Simulation summary

Calculations on KLaYMnO5 (space group Imm2) with r2SCAN-L yield a net moment of 0.4 μB/atom.
With DFT (r2SCAN), we obtain for the (11-20) surface of Ru2Ir2Co (space group R3m) (5.3 Å film) (remark: doubtful) a net moment of 0.4 μB/atom.
Calculations on a sheet of Fe2Ga2S5 (space group P6_3/mmc) (2-layer) with rVV10 (remark: not the ground state) yield a net moment of 0.4 μB/atom.
With DFT (LDA), we obtain for the (101) surface of Cr3B2 (space group P4/mbm) (5.1 Å film) a net moment of 0.1 μB/atom.
With HISS, we obtain for K2Na3LiNi2O4 (space group C222) a net moment of 0.2 μB/atom.
Calculations on the (10-10) surface of TiCoAl (space group P-62m) (film thickness 19.9 Å) with DFT (r2SCAN) (remark: doubtful: the cells may differ in a second way, such as a distortion that only some of them made, so their differences needn't come from the stated change) yield a net moment of 0.1 μB/atom.
With DFT (PBEsol), we obtain for Ti3Pd2PtIn3 (space group P-62m) a net moment of 0.1 μB/atom.
With hybrid DFT (HSE06), we obtain for Li2NiO2 (space group P-3m1) a net moment of 0.4 μB/atom.
Calculations on InGaCrAlO6 (space group R3) with hybrid DFT (HSE06) yield a net moment of 0.3 μB/atom.
With DFT (PBEsol), we obtain for the (010) surface of CuHgO2 (space group C2/m) (6.0 Å film) a net moment of 0.0 μB/atom.
Calculations on the (100) surface of ε-HFeO2 (space group Pmn2_1) (film thickness 8.3 Å) with hybrid DFT (HSE06) yield a net moment of 1.2 μB/atom.
Calculations on Ni4Fe4CoPd5 (space group Pm) with hybrid DFT (HSE06) yield a net moment of 1.4 μB/atom.